DFT results

TiCs2BrI5 (space group #107) by DFT (LDA) -> elastic stiffness constant C33 23.53 GPa, elastic stiffness constant C44 11.58 GPa
Au4Ge3Si3 (space group #187) by SevenNet-l3i5 (machine-learned potential) (remark: without LO-TO splitting) -> highest optical phonon frequency at Γ 198 1/cm
AlB7N6P2 (space group #8), P = 3 GPa by PET-MAD-S 1.6+D3(BJ) (machine-learned potential) -> average volume per atom 10 Å3/atom
Ca3AsCl3 (space group Pm-3m) by PBE+D3 -> hole effective mass m_h* harmonically averaged over directions 0.398 m_e
VSnS4, sheet by DFT-PBE -> D(E) averaged from about 0.2 eV below to about 0.2 eV above E_F 0.406 states/eV per atom, near-E_F spin polarization 63.81 %, maximum local spin moment 0.748 Bohr magnetons
LuIn2Al (space group P4/mmm), on the lattice of LuIn2Ga by LDA (VWN) (remark: doubtful: the k-mesh, or the interpolation on it, may be too coarse) -> D(E) averaged from about 0.2 eV below to about 0.2 eV above E_F 0.456 states/eV per atom, Fermi velocity averaged over the Fermi surface 6.480 10⁵ m/s
PdSi (space group P213) by DFT (LDA) -> D(E) averaged from about 0.2 eV below to about 0.2 eV above E_F 0.316 states/eV per atom
Fe3LaSi2 (space group #191), ferromagnetic order by PW91 -> magnetic moment per atom 0.6 μB per atom
cubic strontium hafnate by SevenNet-0 (machine-learned potential) -> bulk elastic modulus 168 GPa
Co3Cr2O8 (space group #64) by DFT-r2SCAN -> maximum local spin moment 2.520 Bohr magnetons
NbSi3C2Ge2 (space group Amm2), at 10 GPa by DFT-PBEsol -> D(E) averaged from about 0.2 eV below to about 0.2 eV above E_F 0.316 states/eV per atom
NbW2CN2 (space group Cm) by DFT-PBEsol -> D(E) averaged from about 0.2 eV below to about 0.2 eV above E_F 0.304 states/eV per atom